## InCuSn (I4/mmm)
PET-MAD-S 1.6 (machine-learned potential) results
lowest zone-center optical phonon frequency (negative if imaginary): -59.71 cm^-1

## Pd6GeSi2 (P-6)
MACE-MPA-0 (machine-learned potential) results
lowest zone-center optical phonon frequency (negative if imaginary): 55.47 cm^-1

## AuGaAl (F-43m, #216)
SevenNet-l3i5 (machine-learned potential) results
lowest zone-center optical phonon frequency (negative if imaginary): 119.6 cm^-1

## MgZnO2 (P3m1, #156), +0.5% biaxial strain in the (0001) plane
MACE-MPA-0 (machine-learned potential) results
lowest zone-center optical phonon frequency (negative if imaginary): 129.2 cm^-1

## MgZnGe2O6 (R3, #146)
SevenNet-l3i5 (machine-learned potential) results
lowest zone-center optical phonon frequency (negative if imaginary): 122.7 cm^-1

## CaZn2P2 (P-3m1, #164), +2% biaxial strain in the (0001) plane
DFT-PBEsol results
lowest zone-center optical phonon frequency (negative if imaginary): 86.17 cm^-1

## NaMgLaMoO6 (F-43m)
PET-OMat-S+D3(BJ) (machine-learned potential) results
lowest zone-center optical phonon frequency (negative if imaginary): -194.8 cm^-1

## In2SeS (P3m1), at 1.5 GPa
PET-OMAD-S+D3(BJ) (machine-learned potential) results
lowest zone-center optical phonon frequency (negative if imaginary): 30.18 cm^-1

## InGa2AlAs4 (P-4m2), -3.6% uniaxial strain along [100]
PET-OMAD-S+D3(BJ) (machine-learned potential) results
lowest zone-center optical phonon frequency (negative if imaginary): 45.51 cm^-1

## Pb2SSe (P4/mmm, #123), +3% uniaxial strain along [001]
MACE-MPA-0 (machine-learned potential) results
lowest zone-center optical phonon frequency (negative if imaginary): -71.09 cm^-1

## NaFeN (P63mc, #186), -1% biaxial strain in the (10-10) plane
PET-OMat-S+D3(BJ) (machine-learned potential) results
lowest zone-center optical phonon frequency (negative if imaginary): 56.62 cm^-1

## Zn2NCl (P-4m2, #115)
MACE-MPA-0 (machine-learned potential) results
lowest zone-center optical phonon frequency (negative if imaginary): -102.3 cm^-1

## Sc2Sb2SeTe5 (Cm, #8)
PET-OMAD-S (machine-learned potential) results
lowest zone-center optical phonon frequency (negative if imaginary): 47.90 cm^-1

## MgNiS2 (Fd-3m, #227)
PET-OMat-S (machine-learned potential) results
lowest zone-center optical phonon frequency (negative if imaginary): 96.42 cm^-1

## K2Na2PBr (P4mm, #99)
PET-MAD-S 1.6 (machine-learned potential) results
lowest zone-center optical phonon frequency (negative if imaginary): 53.61 cm^-1

## Pt2Ni2GeSi3 (P4mm, #99)
DFT-PBE results
lowest zone-center optical phonon frequency (negative if imaginary): 76.45 cm^-1